First-principles data

1. monoclinic hafnium oxide (space group P21/c, monoclinic), Li_i-Sn_Hf pair, charge 0, spin 1/2, about C1 symmetry, nucleus: O with 2 Hf at 2.03 to 2.12 Å, 1 Sn at 2.18 Å and 1 Li at 2.21 Å, 2.18 Å from the atom with the most spin: DD-PBE0 on HSE06 geometries (remark: this charge is never the stable one) Fermi contact hyperfine coupling a_iso of ¹⁷O -89.9 MHz, electron–nuclear dipolar coupling constant T for ¹⁷O (A∥ = A_iso + 2T) -11.6 MHz, C_Q(¹⁷O) -2.41 MHz, net spin within the atom's Voronoi cell 0.079 electrons